- MgZrCl6 (Fm-3m, cubic): r2SCAN electronic permittivity 2.94, lowest optical vibration at Γ -51 cm⁻¹, highest vibration at Γ, with the longitudinal shift 384 cm⁻¹
- cubic HfMo2O8 (P2_13, cubic): r2SCAN electronic permittivity 3.48, lowest optical vibration at Γ 43 cm⁻¹, highest vibration at Γ, with the longitudinal shift 1022 cm⁻¹